DFT results

Formula, Space group, System, Method, Calculated smallest direct gap [eV]
InAl3Sb2As2, Amm2, -, PBE0, 1.667
Ba2 Ge1 Te3, P-3m1, using the Pb2GeTe3 cell parameters, HSE06@PBE, 0.912